Computed values

| Compound | Case | Method | Remark | Result |
|---|---|---|---|---|
| Al on Ru's site in a stack of amorphous Al2O3 between Ru(0001) electrodes | in the electrode's outer plane at interface 1, at a site bonded to 1 O + 9 Ru, 10.5×10¹³ per cm² | DFT-PBEsol | one site in one model | net atomic charge of Al from Bader analysis 1.96 e |
| low-density amorphous InGaZnO4 (4.75 g/cm³) | In atom (neighbours O at 2.06, 2.12, 2.13, 2.18 and 2.20 Å; nearest metal Ga at 3.01 Å; 4.63 Å from the defect) at an O vacancy (charge +1; the missing O was bonded to 2 Ga and 1 Zn; nearest metals Ga at 1.7 Å, Ga at 1.9 Å, Zn at 2.3 Å, Ga at 3.6 Å and In at 3.8 Å) | LAK on r²SCAN geometries | not checked against measurements; a learned potential made the glass; the isotropic part lacks core polarization; this form is never the stable one in HSE06 | isotropic ¹¹⁵In HFCC 126 MHz; ¹¹⁵In hyperfine interaction along the principal axis of weakest coupling 121 MHz; principal value of A(¹¹⁵In) with the second-largest magnitude 121 MHz; strongest principal hyperfine coupling to the indium-115 nucleus 136 MHz |
| amorphous Al2O3 with 7.2 OH per nm² | reaction Mo(MeCp)(CO)2(NO) → Mo(MeCp)(CO)(NO)* + CO (Mo(MeCp)(CO)2(NO) = dicarbonyl(methylcyclopentadienyl)(nitrosyl)molybdenum) at a full inhibitor layer of aniline (bound by aniline + OH* → C6H6N* + H2O; 4.5 per nm²), 1.11 nm² cell | ωB97M-V//r²SCAN+rVV10 | not checked against measurements; a structure isn't fully relaxed; a surface atom is drawn up, over an unknown barrier; from a constrained structure, not a true saddle; one patch of a glass that a learned potential made; the slab has a lower form | TS energy relative to separated reactants 5.61 eV; energy barrier with respect to the adsorbed state 6.28 eV; inhibitor-induced shift in transition-state energy (inhibited minus uninhibited surface, each at its best site) 5.80 eV |
| a-SiCN:H (39 at.% H, Si36N22C28H54) | reaction Si-C + NH3 → Si-NH2 + H-C of one molecule with one Si-C bond, at one 1.85 Å bond picked as typical, with the attacked Si bonded to 1 N and 3 C, and the leaving C to 1 H and 3 Si at angles of 104°, 111° and 116° to the bond | r²SCAN on r²SCAN+rVV10 geometries | barely checked against measurements; the glass is a bond-switching model; probably about 0.2 eV too low, to judge by coupled cluster on molecules | E(TS) − E(free molecule) − E(empty glass) 3.47 eV; activation energy relative to the molecule's lowest-energy state next to the bond 3.67 eV |
| isolated neutral Na–Ga atom pair | lowest electronic state found, positive if the Ga end is positive | scalar-relativistic r²SCAN | - | μ at 0.45 Å separation 1.06 D; μ at 0.5 Å separation 0.52 D; μ at 0.6 Å separation -1.61 D; μ at 0.7 Å separation 0.84 D; μ at 0.8 Å separation -3.64 D; μ at 0.9 Å separation -3.88 D |
| gaseous InH2(NH2) | name: amidodihydridoindium | binary-encounter-Bethe (BEB) theory on Hartree-Fock orbitals with an ωB97M-V threshold | not checked against measurements | total EI cross section (10 eV) 0.105 Å²; total EI cross section (12 eV) 0.507 Å²; total EI cross section (15 eV) 1.52 Å²; total EI cross section (20 eV) 3.17 Å²; total EI cross section (30 eV) 5.29 Å²; total EI cross section (50 eV) 7.18 Å² |
| BO* on Al/Co-terminated CoAl(110) | - | optB88-vdW//rev-vdW-DF2 | the same calculation in rev-vdW-DF2 missed its lab check | formation energy relative to BH3(g), H2O(g) and H2(g) -2.40 eV |
| Si(100)-2×1:H, with a single H on every dimer atom | reaction Si-H* + Ru(dmbd)(CO)3 → Si-Ru(CO)3(dmbd·H)* (Ru(dmbd)(CO)3 = tricarbonyl(2,3-dimethylbutadiene)ruthenium), 1.18 nm² cell, gas at 10 Pa | transition-state theory on rev-vdW-DF2//r²SCAN+rVV10 | this method missed its lab check on sticking probabilities; the saddle may be that of another motion | activation energy for reaction out of the adsorbed state from the Arrhenius equation at 250 °C 1.39 eV; log k (base 10, k in s⁻¹) for the surface reaction from the adsorbed state at 250 °C -1.0; lg(k_rev/s⁻¹), T = 250 °C 2.3; log10 of the one-way (forward) rate per site in s⁻¹ at 250 °C, with no reverse reaction -10.8 |
| non-crystalline In–Ga–Zn oxide with [In]:[Ga]:[Zn] = 1:1:2 | O atom (bonded to 2 In, 1 Ga and 1 Zn; 3.17 Å from the defect) at an O vacancy holding two H (charge +2; as one H on metal and a hydroxyl; the missing O was bonded to 2 In and 2 Zn; nearest metals In at 2.0 Å, Zn at 2.5 Å, In at 2.8 Å, Zn at 3.1 Å and Zn at 3.5 Å) | HSE06 on r²SCAN geometries | such values missed their lab check; a learned potential made the glass | oxygen-17 quadrupolar coupling C_Q 4.11 MHz |
| amorphous gallium-zinc oxide (5:1 Ga:Zn) | Zn atom (bonded to 5 O at 1.96 to 2.26 Å), defect-free, quenched sample 1 | HSE06 on r²SCAN geometries | such values missed their lab check; a learned potential made the glass | C_Q(⁶⁷Zn) 16.0 MHz |
| O* + HI* → I* + OH* on Ru(0001) | - | optB88-vdW//rev-vdW-DF2 | the same calculation in rev-vdW-DF2 missed its lab check | ΔE‡ from the separately adsorbed reactants 0.02 eV |
| a vacancy of Ba at the 180° domain wall on (100) in tetragonal BaTiO3 | with a and b clamped to SrTiO3, charge -2, defect at (0, 0, 0) of the non-polar parent's cell, one defect per 65 Å² of wall, wall moving held flat | LDA on r²SCAN+rVV10 geometries | not checked against measurements; may not be converged with the cell's length | ΔE‡ for motion of the undefected domain wall, same area of wall 0.350 eV |
| 5-atom Mo cluster on the Ti(0001) surface | lowest form found, unreacted with the surface | r²SCAN+rVV10 | this method missed its lab check; the slab's magnetism may be an artefact | energy gain per atom on clustering of isolated adatoms (positive if clustering is favorable) 0.79 eV; energy per atom above the bulk-metal reference 1.15 eV; E_bind per atom, free-atom reference (positive = stable) 4.84 eV |
| gas-phase dissociative electron attachment e⁻ + ZrCpMe → ZrCp⁻ + CH3 | - | r²SCAN-D4//ωB97X-D3(BJ) | not checked against measurements | 0 K thermochemical threshold energy 2.18 eV |
| amorphous Si2N2O (1.7 NH2/nm², 3.4 OH/nm², 3.4 NH/nm²) | reaction OH* + BuSH → SBu* + H2O (BuSH = butanethiol), 1.18 nm² cell | HSE06-D3(BJ)//r²SCAN+rVV10 | r2SCAN+rVV10 missed its lab check on barriers; its edge-sharing tetrahedra may be unusually reactive; one patch of a glass that a learned potential made; the slab has a lower form | energy barrier with respect to the adsorbed state 1.52 eV; TS energy relative to separated reactants 0.71 eV |
| wurtzite Al0.67Sc0.33N with In on 4.17% of the cation sites | stress-free, one quasi-random Al30Sc16In2N48 cell, single domain | r²SCAN+rVV10 | this method missed its lab check | d33 piezoelectric coefficient 22.7 pm/V; d31 piezoelectric coefficient -8.3 pm/V; d15 piezoelectric coefficient -2.5 pm/V; effective piezoelectric coefficient d33,f of a clamped film along c 12.03 pm/V |
| zinc-blende Ge0.5Si0.5 | point defect As_Ge, in the growth that favours it most, with chemical potentials relative to the elements of -0.24 eV for As and 0 eV for Ge | r²SCAN with HSE06 band edges | not checked against measurements | formation energy (charge +1, Fermi level at VBM) 0.03 eV; midgap formation energy 0.57 eV |
| wurtzite Al0.67Sc0.33N carrying Be on the cation sublattice at 8.33% site occupancy and O on the anion sublattice at 8.33% site occupancy | stress-free, one quasi-random Al28Sc16Be4N44O4 cell, single domain | hybrid DFT (HSE06) | the same calculation in r2SCAN+rVV10 missed its lab check; functionals disagree widely | effective piezoelectric coefficient d33,f of a clamped film along c 12.83 pm/V |
| a-SiO2 (4.1 OH/nm²) | reaction O-H* + Ru(tmm)(CO)3 → O-Ru(CO)3(tmm·H)* (Ru(tmm)(CO)3 = tricarbonyl(trimethylenemethane)ruthenium) at a full inhibitor layer of butylphosphonic acid (bound by BuPO3H2 + OH* → PC4H10O3* + H2O; 3.4 per nm²), less one molecule per cell,, 1.45 nm² cell, gas at 10 Pa | transition-state theory on HSE06-D3(BJ)//r²SCAN+rVV10 | not checked against measurements; one patch of a glass that a learned potential made; the product can fall back, so it assumes a further step that takes 1 s; the slab has a lower form; with estimated vibrations | base-10 logarithm of the per-site net rate in s⁻¹ at 150 °C, assuming no competing reactions -17.5; base-10 logarithm of the per-site net rate in s⁻¹ at 250 °C, assuming no competing reactions -16.9; base-10 logarithm of the per-site net rate in s⁻¹ at 350 °C, assuming no competing reactions -16.5 |
| β-silicon nitride | point defect C_N, in its lowest form at each charge | DD-r²SCAN | not checked against measurements | min eig(Pij), elastic dipole tensor, q = -1, EF − E_VBM = 0 (positive for expansion) 0.7 eV; intermediate principal value of the elastic dipole tensor (positive = expansive) for charge state -1, Fermi level at the VBM 8.9 eV; largest principal value of the elastic dipole tensor in charge state -1 with the Fermi level at the VBM (positive for lattice expansion) 9.3 eV |
| Pca21-phase HfO2 doped with 12.5% Gd and 6.25% Ce (cation-site basis) and containing 3.12% compensating O vacancies (O-site basis) | stress-free, one quasi-random Hf26Gd4Ce2O62 cell | r²SCAN+rVV10 | the polar phase is strongly distorted | mean atomic charge of Gd from Bader analysis 2.20 e; mean atomic charge of Hf from Bader analysis 2.73 e; mean atomic charge of Ce from Bader analysis 2.40 e; mean atomic charge of O from Bader analysis -1.36 e |
| Al-terminated L12 Al3Li(100) with a flat, clean surface | primitive surface cell | PBEsol + Boltzmann transport | the same calculation in r2SCAN missed its lab check on pure metals | diffuse scattering fraction 1 - p (0 for specular scattering) 0.071; slope of film resistivity versus inverse thickness per surface, thick-film limit 1.05 μΩ cm nm; 1 - p, unrelaxed (0 for a specular surface) 0.071; slope of film resistivity versus inverse thickness per surface, thick-film limit, if surface scattering were fully diffuse 14.94 μΩ cm nm |
| gas-phase dissociative ionization e⁻ + AlH(NHMe) → AlH⁺ + NHMe + 2 e⁻ | - | CCSD(T)//ωB97X-D3(BJ) | not checked against measurements | 0 K thermochemical threshold energy 11.05 eV |
| gaseous MoF5 in the saturated vapor over solid Mo4F20 | molecular crystal, space group C2/m, 1 formula unit per primitive cell | PBE0-D4//rev-vdW-DF2 | the same calculation in rev-vdW-DF2 missed its lab check on differences between like compounds; melting and decomposition are ignored; the crystal's vibrations may need more k-points; a very soft mode may overstate the entropy and pressure | mole fraction at the temperature giving a vapor pressure of 1 Torr 1.2e-05 |